Task: estimate the r2SCAN+rVV10 with HSE06 band edges result for the point defect S_Bi in α-NaFeO2-type KBiS2 (remark: further charges may be stable).
Answer: (+/−) thermodynamic transition level above the valence band edge 1.11 eV and (+/−) thermodynamic transition level below the conduction band edge 1.03 eV

Q: What does r2SCAN+rVV10 with HSE06 band edges give for the point defect V_I in RbMgAsI6 (space group P312, No. 149)?
A: The (+/0) thermodynamic transition level above the valence band edge is 1.55 eV, the (+/0) thermodynamic transition level below the conduction band edge is 1.67 eV, the (0/−) thermodynamic transition level above the valence band edge is 2.29 eV and the (0/−) thermodynamic transition level below the conduction band edge is 0.92 eV.